Computed values

a-HfO₂ with an OH site density of 6.7 sites/nm², reaction O-H* + Y(MeCp)3 → O-Y(MeCp)2* + MeCpH (Y(MeCp)3 = tris(methylcyclopentadienyl)yttrium) at a full inhibitor layer of (dimethylamino)trimethylsilane (bound by SiMe3(NMe2) + H* → SiC3H9* + C2H7N; 2.5 per nm²), less one molecule per cell,, supercell area 1.19 nm², p_gas = 10 Pa; transition-state theory on ωB97M-V//r²SCAN+rVV10 (remark: not checked against measurements; one patch of a glass that a learned potential made; with estimated vibrations); log₁₀ of the net reaction rate per surface site (s⁻¹) at 150 °C, side reactions ignored: -6.9; log₁₀ of the net reaction rate per surface site (s⁻¹) at 250 °C, side reactions ignored: -6.0; log₁₀ of the net reaction rate per surface site (s⁻¹) at 350 °C, side reactions ignored: -5.6
methylated amorphous SiO2 (a model of SiOCH), with 2.8 Si-CH3 and 1.4 OH per nm², carrying the product of O-H* + Ru(EtCp)(NC4H4) → O-Ru(EtCp)* + pyrrole, reaction Ru(EtCp)* + H2 → RuH(EtCp)* + H* (with that H on an atom that held the fragment), cell footprint 1.45 nm²; r²SCAN+rVV10 (remark: one patch of a glass that a learned potential made; the reference surface relaxed to a lower form; the slab may have a lower form); Bader partial charge on the reacting O atom in the transition-state structure: -1.46 e; Bader partial charge on the reacting Ru atom in the transition-state structure: 0.69 e
bare W(110), H2 adsorbed on a full inhibitor layer of C6H6 (bound by C6H6 → C6H5* + ½ H2; 2.7 per nm²), 1.48 nm² cell; transition-state theory on rev-vdW-DF2//r²SCAN+rVV10 (remark: r2SCAN+rVV10 missed its lab check on layers' densities and losses); log10 of the rate coefficient for molecular desorption in s⁻¹ at 450 °C: 13.1
bare TiN(100) surface, reaction ZnEt2 → ZnEt* + Et* (ZnEt2 = diethylzinc) at a full inhibitor layer of aniline (bound by aniline → C6H6N* + ½ H2; 4.5 per nm²), less one molecule per cell,, cell footprint 1.78 nm²; rev-vdW-DF2//r²SCAN+rVV10 (remark: not checked against measurements); transition-state energy referenced to the reactants at infinite separation: -0.03 eV; change in transition-state energy due to the inhibitor (inhibited − uninhibited, most favorable site on each): -0.31 eV; E(adsorbed products) − E(separated reactants): -0.42 eV
clean ruthenium (0001) surface, reaction HfCp(NMe2)3 → C11H22HfN3* + H* (by C-H scission; HfCp(NMe2)3 = (cyclopentadienyl)tris(dimethylamido)hafnium) at a full inhibitor layer of benzenethiol (bound by PhSH → C6H5S* + ½ H2; 1.9 per nm²), less one molecule per cell,, cell footprint 1.57 nm²; r²SCAN+rVV10 (remark: an unconfirmed saddle; the inhibitors move aside, over an unknown barrier); Bader partial charge on the reacting Ru atom in the transition-state structure: 0.07 e; Bader partial charge on the reacting C atom in the transition-state structure: 0.20 e; Bader partial charge on the reacting H atom in the transition-state structure: -0.02 e